Computed values

monoclinic Ta₄Ru₂N₃ in #12, under biaxial strain of +1.5% in the (001) plane by WC -> DOS near E_F (about ±0.2 eV) 0.581 states/eV per atom